Computed values

Q: What does r2SCAN meta-GGA give for Ga4Au4La (P4_2/nmc, #137)?
A: The field gradient Vzz (La) is -7.23 ×10²¹ V/m², the field gradient's asymmetry (La) is 0.00, the quadrupole coupling size (La) is 36.0 MHz, the highest NQR line (La) is 7.72 MHz, the field gradient Vzz (Ga) is 2.27 ×10²¹ V/m² and the field gradient's asymmetry (Ga) is 0.33.

Task: estimate the r2SCAN meta-GGA result for GaZr2Ge3 (Amm2, #38).
Answer: permittivity at 633 nm (ε1) 12 and permittivity at 633 nm (ε2) 24

Task: estimate the r2SCAN meta-GGA result for CuPt2Ni (R-3m, #166).
Answer: permittivity at 633 nm (ε1) -13 and permittivity at 633 nm (ε2) 19

Q: What does r2SCAN meta-GGA give for RuIrGa2 (P4/mmm)?
A: The unscreened plasma energy of free electrons is 6.52 eV, the least unscreened plasma energy over polarisations is 6.44 eV, the lowest plasmon is 19.70 eV, the sunlight absorbed by an opaque piece is 44 %, the daylight through a 10 nm film is 35 % and the width of hyperbolic range is 0.00 eV.

Task: estimate the HSE06 hybrid DFT result for InLaSrO4 (Pca2_1, #29).
Answer: calculated band gap 4.31 eV

Task: estimate the r2SCAN meta-GGA result for V3W2Cr (Cmmm).
Answer: shear modulus 78.4 GPa, Young's modulus 208 GPa, Poisson ratio 0.33, density 11.4 g/cm³, hydrostatic bulk modulus 199 GPa and universal anisotropy index 0.47

Q: What does r2SCAN meta-GGA give for Sn6In2Mg (C2/m, #12)?
A: The interband ε2 (3 eV) is 28 and the interband ε2 (5 eV) is 4.7.

Task: estimate the r2SCAN meta-GGA result for Sr2BiV3O11 (P-1).
Answer: mean Bader basin volume (Sr) 16.9 Å³, mean Bader basin volume (Bi) 17.0 Å³, mean Bader basin volume (V) 7.5 Å³ and mean Bader basin volume (O) 15.7 Å³